Cs2K2LiInSn3 in Cc, no. 9
functional: DFT (r2SCAN)
E_form: -0.36 eV atom⁻¹

TiW4SiB2(100) surface in I4/mcm, no. 140
functional: DFT (r2SCAN)
workfunction: 4.37 eV

ZnAlGeN3 in R-3m, no. 166
functional: DFT (r2SCAN)
E_form: -0.51 eV atom⁻¹

PNTe in Pca21, no. 29
functional: r²SCAN+rVV10
D_calc: 5.10 g/cm³
decomposition energy ΔE_d (compound minus competing phases): 474 meV atom⁻¹
crystal binding energy relative to isolated atoms: 3.39 eV atom⁻¹
density of states at the Fermi level: 0.07 per eV per atom

Ta7MnC8 in Fm-3m, no. 225, j: 1.0, double counting: fixed, bands: r2scan, kelvin: 600
functional: r²SCAN+DMFT at 600 K with J = 1 eV and a fixed double counting, paramagnetic
gap in the paramagnetic DMFT spectral function: 0.0 eV
largest persistent on-site moment along one axis in the paramagnetic DMFT solution: 3.11 μ_B
highest DMFT-calculated instantaneous local moment along the quantization axis: 3.45 μ_B

Pb5SnO8 in P2/m, no. 10
functional: r²SCAN+rVV10
average volume per atom: 17.6 A^3/atom

ZnGeSb2 in P-4m2
functional: DFT (r2SCAN)
E_form: -0.04 eV atom⁻¹

Sc2FeCo in I4/mmm, no. 139
functional: DFT (r2SCAN)
remark: the magnetic order is undecided
net spin moment: 0.41 μB per atom